vdW-DF-cx run on trigonal ordered Ge₀.₇₅Si₀.₂₅ [P3m1, trigonal], Si-site P (site 2 of 2), on 1 of 8 sublattice sites (remark: doubtful: it includes the strain energy of another functional's geometry) finished: substitutional energy = 0.4 eV
r²SCAN+rVV10 run on monoclinic AgGaSSe [Cc, monoclinic], (010) slab, 4.1-Å-thick slab finished: ionization energy = 6.3 eV
DFT (PBE) run on cubic Hf₂RuNi [Fm-3m, cubic] finished: C44 = 66.87 GPa, Poisson's ratio (Hill) = 0.366, polycrystalline longitudinal elastic wave velocity vl = 4.326 km/s, transverse acoustic velocity vT in polycrystalline form = 1.987 km/s, Debye temperature ΘD from the average sound velocity = 260.5 K, C13 = 147.3 GPa
DFT (PBEsol) run on monoclinic Pb₂P₂S₇ [C2, monoclinic], (001) slab, 14.6-Å-thick slab finished: electron affinity = 4.1 eV